{"formula": "CuHg2BS4", "sg": "I-4", "case": "(100) surface, 10.9 Å film", "xc": "HSE12+SOC", "calculated band-gap energy [eV]": 1.59}